Simulation summary

ωB97M-V//ωB97X-D3(BJ) predicts that the gas-phase ion-pair formation e⁻ + BH2(NHMe) → BH2⁻ + NHMe⁺ (rearranged) + e⁻ (remark: not checked against measurements; a ground state's spin is unsure) has a thermochemical threshold Eth(0 K) of 11.58 eV.
r2SCAN+rVV10 gives monoclinic Hf0.5Zr0.5O2, space group P21/c, with Si substituted on 6.25% of the cation sublattice (-2% biaxial strain relative to the polar phase's (111) plane, lowest-energy orientation for this phase, one Hf15Zr15Si2O64 SQS cell) (remark: not checked against measurements; the monoclinic phase is strongly distorted) a mean static dielectric constant at fixed strain of 22.1, a static permittivity normal to the film at fixed strain, with its long axis at about 55° to the film's normal, its twofold axis at about 55° to the film's normal and the normal within its acute angle of 20.1, an orientationally averaged ε∞ of 4.65, an ε_min^S (static, smallest principal value) of 15.9, an intermediate principal static dielectric constant (strain-clamped) of 21.7 and a largest principal static dielectric constant at fixed strain of 28.8.
ωB97M-V//ωB97X-D3(BJ) gives gaseous GaH(NMe3) (name: hydrido(trimethylamine)gallium) a positive-ion energy change on relaxing from the neutral's geometry of -0.41 eV.
HSE06 ΔSCF on r2SCAN+rVV10 geometries gives a surface Zr atom (bonded to 6 O, and to O of the adsorbate; 1.6 Å below the adsorbate-free surface's top heavy atom; one of 2 alike) beside the adsorbed product of the step O-H* + MoO2Cl2 → O-MoO2Cl* + HCl on ZrO2(-111) (monoclinic, hydroxylated, bridging OH at 4.5 nm⁻²) (adsorbed at a surface density of 0.75 × 10¹⁴ per cm²) (remark: its lab check passed, but had no case like this; its calibration, in a metal, may not carry over; the product may have lower forms; less sure for a transition metal in a compound) a BE(Zr 3d5/2) relative to E_vac of the surface prior to adsorption (single-line experimental calibration) of 186.18 eV.
r²SCAN predicts that antipolar orthorhombic (Pbca) HfO2 with Sc on 6.25% of the cation sites and Ta on 6.25% of the cation sites (stress-free, one quasi-random Hf28Sc2Ta2O64 cell) (remark: not checked against measurements) has a calculated band gap (counting any defect levels) of 4.23 eV.
r²SCAN predicts that an O atom (bonded to 1 Ga and 3 Zn; 2.49 Å from the defect) at interstitial H (charge -1; as a hydroxyl; nearest metals Ga at 2.3 Å, Zn at 2.3 Å, Zn at 2.4 Å, Zn at 2.6 Å and Zn at 2.7 Å) in amorphous Ga-Zn-O with Ga:Zn = 1:2 (remark: not checked against measurements; a learned potential made the glass; metals trap two of the electrons, and in HSE06 such forms are almost never as stable as charge +1; includes a lasting rearrangement of the glass; without the cell's charged background, about 0.2 eV higher per unit of positive charge; with the core hole its sign may differ) has an initial-state contribution to the O 1s binding energy shift from the average over O atoms in the defect-free film of 0.07 eV and a ΔEB(O 1s, initial state) with respect to the same site in the defect-free cell of -0.29 eV.
r2SCAN+rVV10 gives PCl3 over Ru(0001) partly covered by a (2×2) O adlayer of one-quarter monolayer in hcp threefold hollows (molecular adsorption, coverage 0.99 nm⁻²) (remark: at best metastable, as a reacted form is lower in r2SCAN+rVV10) a shortest bond from adsorbate P to surface Ru of 2.22 Å and a largest P-Cl bond length change, adsorbed minus free molecule of 0.004 Å.
r²SCAN gives an O atom (bonded to 2 Ga and 1 Zn; 2.78 Å from the defect) at an O vacancy holding two H (charge +2; as one H on metal and a hydroxyl; the missing O was bonded to 2 Ga and 1 Zn; nearest metals Ga at 1.8 Å, Ga at 1.9 Å, Zn at 2.5 Å, Zn at 3.9 Å and Ga at 3.9 Å) in glassy InGaZnO4 (remark: not checked against measurements; a learned potential made the glass; without the cell's charged background, about 0.2 eV higher per unit of positive charge; with the core hole its sign may differ) an initial-state contribution to the O 1s binding energy shift from the average over O atoms in the defect-free film of 0.24 eV and a ΔEB(O 1s, initial state) with respect to the same site in the defect-free cell of 0.20 eV.
LC-ωPBE-D3(BJ)/SMD//B3LYP-D4 with no outer waters predicts that the aqueous conversion of [Al(C6H13NO4)(OH)(H2O)4]²⁺ (octahedral, singlet, ligand bound by 1 carboxyl O, protonated at alcohol O ×2 and amine N) to [Al(C6H12NO4)(H2O)2]²⁺ (octahedral, singlet, ligand bound by 2 alcohol OH, 1 amine N and 1 carboxyl O, protonated at coordinated alcohol O ×2) (balanced by liquid water; ligand, in any protonation state: bicinate) (remark: not checked against measurements) has a standard Gibbs energy change at 25 °C of -28.4 kJ/mol.
r2SCAN-D4//ωB97X-D3(BJ) gives the gas-phase reaction Ru(C2H5)Cp(CO)2 + C6H5OH → Ru(OC6H5)(C2H5)(CO)2 + CpH (second reactant: a molecular model of a phenolic hydroxyl; surface modeled: an oxidised carbon mask, or a resist) (remark: not checked against measurements; the saddle lies below the separated products; part of the path wasn't followed, so the barrier may be higher) an activation enthalpy at 298 K relative to the separated reactants on the singlet surface of 84.5 kJ/mol.
RPBE predicts that a Ge_2Si≡Ge• centre near the interface of SiO2 on relaxed Si0.25Ge0.75(001) (0.5 Å into the Si0.25Ge0.75 from interface 2, total charge 0, reaction: Ge• + H2O → Ge-OH + H) (remark: one path at one site in one model; the released atom ends up bonded, not free; not checked against measurements) has an energy of the reaction-path starting point relative to the neutral dangling bond and H2O at infinite separation of 0.36 eV, an apparent activation energy relative to the separated neutral dangling bond and gas-phase H2O of 1.67 eV and a formation energy of the final state from the neutral dangling bond and gas-phase H2O of 1.03 eV.
ωB97M-V//ωB97X-D3(BJ) gives dissociative ionization of gaseous Sc(SH)3 to Sc(SH)2⁺ + SH + 2e⁻ by electron impact (remark: not checked against measurements) a thermochemical threshold Eth(0 K) of 10.64 eV.